compound; symmetry; system; method; remark; formation enthalpy [eV]
WCoNi2; I-4m2; neutral nickel-on-tungsten antisite, 32-atom supercell, referenced to the pure elements; PBEsol; -; 0.94
BaCaMgZn; F-43m; neutral C interstitial, 32-atom cell, from the pure elements; HSE06; doubtful: it includes the strain energy of another functional's geometry; 1.63